At the rev-vdW-DF2 level, bis(ethylcyclopentadienyl)ruthenium(II) on the clean Al(111) surface (molecular adsorbate, areal density 0.91 nm⁻²) (remark: the same calculation in r2SCAN+rVV10 missed its lab check) shows an adsorption energy (negative if bound) of -0.73 eV.

At the r²SCAN+rVV10//rev-vdW-DF2 level, NiCl₂ on N(CH₃)₂-precovered (3.8 nm⁻²) Ni-terminated δ-Ni₂Si(100), b<a<c (1.05 nm² surface supercell) (remark: the same calculation in rev-vdW-DF2 missed its lab check on clean surfaces; the surface itself rearranges; the layer rearranges into a higher form than its reference, and a lower one may exist) shows an adsorption energy (negative if bound) of -3.11 eV and a change in adsorption energy from the clean surface (positive if weaker) of 0.58 eV.

At the optB88-vdW//rev-vdW-DF2 level, NH₃ adsorbed on (110)-oriented, Al/Ni-terminated NiAl after prior adsorption of 6.4 NH per nm² (0.94 nm² surface supercell) (remark: the same calculation in rev-vdW-DF2 missed its lab check on clean surfaces; the surface itself rearranges) shows an adsorption energy (negative if bound) of -0.68 eV and a change in adsorption energy from the clean surface (positive if weaker) of 0.20 eV.

At the rev-vdW-DF2 level, RhF6 adsorbed on Rh(111) precovered with 9.9 Si per nm² (1.01 nm² cell) (remark: this method missed its lab check on clean surfaces; an adsorbed state may be short-lived; it may split as it lands) shows an adsorption energy (negative if bound) of -7.37 eV and a change in adsorption energy from the clean surface (positive if weaker) of -3.29 eV.